crystal & space group & case & functional & volume per atom [Å3/atom] \\
\hline
Sn$_2$AgSe$_3$ & #71 & biaxial ε$_∥$ = +2%, (001) plane & DFT-PBEsol & 24.0 \\
Pb$_3$GeSe$_4$ & #12 & - & rVV10 & 31.0 \\